PBEsol run on hydroxylated (101) face of α-cristobalite SiO2 with 4.9 OH nm⁻² present as single silanols, band of the bend of OH bonded to Si (the lower in wavenumber of 2 such; one mode per cell) at the reacting site before the step O-Ru(C5H5)* + H2O → O-Ru(OH)* + CpH (earlier: RuCp2 binds at O-H and loses Cp as CpH), 1.6 nm² supercell (remark: such values missed their lab check in r2SCAN+rVV10) finished: vibrational frequency in the harmonic approximation = 982 cm^-1
rev-vdW-DF2 run on bare Mo(110) surface, band of the bend of CH bonded to two C and Ru (mixed with the C-C stretch of CH bonded to two C and Ru; the 3rd highest in wavenumber of 6 such; 2 modes per cell) at the reacting site after the step RuCp2 → Ru(C5H5)* + C5H5*, 1.1 nm² supercell (remark: such values missed their lab check in r2SCAN+rVV10; the product may have lower forms) finished: harmonic freq. (intensity-weighted avg.) = 1043 cm^-1